DFT results

Q: What does DFT (LDA) give for a parallel bilayer of WSe2 in AbA AbA stacking (at +1% biaxial strain, sites lettered from the bottom, anions in capitals) (remark: not checked against measurements)?
A: The relative energy with respect to AbA BcB stacking is 72.15 meV per unit cell and the interlayer gap Δz between the interfacial atomic planes is 3.809 Å.

Task: estimate the RPA@PBEsol on r2SCAN+rVV10 geometries result for a bilayer of WSSe (Se-W-S from the bottom) on MoSSe (S-Mo-Se from the bottom) in AbA CaC stacking (site letters run upward, cations lowercase and anions uppercase, layers constrained to equal in-plane lattice constants) (remark: not checked against measurements; sensitive to the layer spacing, which this method didn't relax).
Answer: relative energy with respect to AbA BcB stacking -0.65 meV per unit cell

Task: estimate the r2SCAN+rVV10 result for a parallel bilayer of MoS2 with its upper layer shifted 5/12 of the cell's long diagonal from AbA AbA stacking (at -1% biaxial strain, sites lettered from the bottom, anions in capitals, AbA BcB is at 1/3) (remark: not checked against measurements).
Answer: relative energy with respect to AbA BcB stacking 7.93 meV per unit cell, interlayer gap Δz between the interfacial atomic planes 3.184 Å and electrostatic potential jump from the vacuum below to the vacuum above -32.9 mV

Task: estimate the r2SCAN+rVV10 result for a parallel bilayer of H-WTe2 on H-MoTe2 midway between AbA BcB and AbA CaC stacking (site letters run upward, cations lowercase and anions uppercase, layers constrained to equal in-plane lattice constants) (remark: not checked against measurements).
Answer: relative energy with respect to AbA BcB stacking 17.13 meV per unit cell, interlayer gap Δz between the interfacial atomic planes 3.715 Å and electrostatic potential jump from the vacuum below to the vacuum above 31.7 mV

Task: estimate the rev-vdW-DF2 result for R_h^h-stacked bilayer MoSe2 (AbA AbA) (stacking listed bottom to top, anions in uppercase) (remark: not checked against measurements; sensitive to the choice of valence shells).
Answer: relative energy with respect to AbA BcB stacking 76.37 meV per unit cell and interlayer gap Δz between the interfacial atomic planes 3.791 Å

Task: estimate the r2SCAN+rVV10 result for a bilayer of H-MoSTe (S-Mo-Te from the bottom) on MoSe2 with its upper layer shifted 5/6 of the cell's long diagonal from AbA AbA stacking (sites lettered from the bottom, anions in capitals, strained to a common lattice, AbA BcB is at 1/3) (remark: not checked against measurements).
Answer: relative energy with respect to AbA BcB stacking 54.17 meV per unit cell, interlayer gap Δz between the interfacial atomic planes 3.498 Å and electrostatic potential jump from the vacuum below to the vacuum above 1458.1 mV

Task: estimate the rev-vdW-DF2 in Quantum ESPRESSO on VASP's geometries result for a bilayer of MoSSe (S-Mo-Se from the bottom) on WSe2 midway between AbA BcB and AbA CaC stacking (site letters run upward, cations lowercase and anions uppercase, layers constrained to equal in-plane lattice constants) (remark: not checked against measurements; sensitive to the choice of valence shells).
Answer: relative energy with respect to AbA BcB stacking 19.23 meV per unit cell

Task: estimate the optB86b-vdW result for a parallel bilayer of H-MoTe2 in AbA AbA stacking (at +1% biaxial strain, sites lettered from the bottom, anions in capitals) (remark: not checked against measurements; sensitive to the choice of valence shells).
Answer: relative energy with respect to AbA BcB stacking 94.78 meV per unit cell and interlayer gap Δz between the interfacial atomic planes 4.170 Å